Computed values

[r²SCAN+rVV10] bare Cu(111) surface, reaction SiH2(NEt2)2 → C8H21N2Si* + H* (by C-H scission; SiH2(NEt2)2 = bis(diethylamino)silane) at a full inhibitor layer of butanethiol (bound by BuSH → C4H9S* + ½ H2; 6.1 per nm²), less one molecule per cell,, 1.48 nm² of surface per supercell (remark: not checked against measurements; an unconfirmed saddle): transition-state energy referenced to the reactants at infinite separation = 1.61 eV, E_a from the adsorbed state = 2.29 eV, shift of the transition-state energy by the inhibitor, inhibited less uninhibited surface, each at its best site = 2.37 eV
[rev-vdW-DF2//r²SCAN+rVV10] bare W(110) surface, reaction [C4H9S]* + Mo(NMe2)4 → NMe2* + [C4H9S]Mo(NMe2)3 (Mo(NMe2)4 = tetrakis(dimethylamido)molybdenum) at a full inhibitor layer of butanethiol (bound by BuSH → C4H9S* + ½ H2; 6.1 per nm²), 1.48 nm² of surface per supercell (remark: not checked against measurements; a structure isn't fully relaxed; an inhibitor lifts off the surface, over an unknown barrier; from a constrained structure, not a true saddle; its electronic state is in doubt): transition-state energy referenced to the reactants at infinite separation = 7.91 eV, E_a from the adsorbed state = 8.29 eV
[r²SCAN+rVV10] TiN (100), bare, reaction MoCl5 → MoCl4* + Cl* at a full inhibitor layer of 2,2,6,6-tetramethyl-3,5-heptanedione (enol) (bound by Hthd → C11H19O2* + ½ H2; 1.7 per nm²), less one molecule per cell,, 1.78 nm² of surface per supercell (remark: not checked against measurements; its electronic state is in doubt): transition-state energy referenced to the reactants at infinite separation = -5.83 eV, E_a from the adsorbed state = 0.88 eV, shift of the transition-state energy by the inhibitor, inhibited less uninhibited surface, each at its best site = -0.20 eV, reaction energy before product desorption, relative to the separated reactants = -6.62 eV
[HSE06-D3(BJ)//r²SCAN+rVV10] α-cristobalite SiO2(101) with 4.9 single silanols per nm², reaction O-H* + HfCl4 → O-HfCl3* + HCl at a full inhibitor layer of (dimethylamino)trimethylsilane (bound by SiMe3(NMe2) + H* → SiC3H9* + C2H7N; 2.5 per nm²), 1.63 nm² cell (remark: not checked against measurements; from a constrained structure, not a true saddle; the true top may be higher): transition-state energy referenced to the reactants at infinite separation = 0.27 eV, shift of the transition-state energy by the inhibitor, inhibited less uninhibited surface, each at its best site = 1.18 eV
[r²SCAN+rVV10] bare Ru(0001) surface, reaction Hf(NMe2)4 → Hf(NMe2)3* + NMe2* (Hf(NMe2)4 = tetrakis(dimethylamido)hafnium) at a full inhibitor layer of CF3C2H4SH (bound by CF3C2H4SH → C3H4SF3* + ½ H2; 5.7 per nm²), 1.57 nm² of surface per supercell (remark: not checked against measurements; a surface atom is drawn up, over an unknown barrier; from a constrained structure, not a true saddle; the inhibitors move aside, over an unknown barrier): transition-state energy referenced to the reactants at infinite separation = 6.59 eV, E_a from the adsorbed state = 7.12 eV, shift of the transition-state energy by the inhibitor, inhibited less uninhibited surface, each at its best site = 9.78 eV
[ωB97M-V//r²SCAN+rVV10] bare amorphous HfO2, reaction [C6H7N]* + HfCl4 → [C6H7N]·HfCl4* at a full inhibitor layer of aniline (bound by aniline → C6H6N* + H*; 1.7 per nm²), 1.19 nm² cell (remark: not checked against measurements; an unconfirmed saddle; one patch of a glass that a learned potential made): transition-state energy referenced to the reactants at infinite separation = -0.98 eV, E_a from the adsorbed state = 1.77 eV